Simulation summary

| crystal | symmetry | case | method | remark | result | experiment |
|---|---|---|---|---|---|---|
| half-Heusler GdNiBi | - | - | r²SCAN | - | calculated E_g (direct) 0.83 eV | - |
| TbNi4As2 | P42/mnm | - | r²SCAN | - | enthalpy of formation -0.66 eV per atom | - |
| La₃Pd₄(022̄1) surface | R3̄, rhombohedral | - | r2SCAN+rVV10 | - | surface energy σ 1.26 J/m² | - |
| Y₂CoAl₄Ge₂(001) surface | I4/mmm, tetragonal | non-spin-polarized | r²SCAN | - | surface energy σ 0.99 J/m² | - |
| Hf₁₂TiN₇ | R3̄, rhombohedral | - | r²SCAN | - | bulk modulus B 186 GPa | - |
| titanium disulfide (TiS₂) | R3̄m, rhombohedral | Al interstitial | a hydrogen-like model (on r2SCAN+rVV10's band mass) | a hydrogen-like estimate | donor ionization energy 0.00 eV; deepest defect level measured from the nearest band edge 0.04 eV | - |
| NaBi5Ta4O18 | Cm | - | G0W0@r2SCAN | - | calculated difference between the direct and fundamental G0W0 band gaps without excitonic effects 0.18 eV | - |
| Sr₁₆Ge₁₅VO₄₈ | Fm3̄m, cubic | - | r2SCANh | - | calculated band gap E_g 1.43 eV | - |
| orthorhombic TiNiSi(210) surface | - | slab: large | the study of adsorption in BEEF-vdW (on RPBE's structures) | - | σ(E_ads) of OH from the BEEF-vdW ensemble 0.22 eV | - |
| InAsTe3 | P21/m | - | r2SCAN+rVV10 | - | energy per unit area required to peel a layer from the bulk 20.1 meV/Å^2 | - |
| NbSi2 | Cmcm | (111) surface | r²SCAN | - | work function Φ 4.42 eV | NbSi2 (P6222): work function = 4.19 eV (298 K) |
| Hg₂CdTe₃ | Cc, monoclinic | - | r2SCAN+rVV10 | no self-trapped carrier was found | E_ST (electron) 0.00 eV; self-trapping energy E_ST of an electron polaron on a metal or metalloid atom 0.00 eV | - |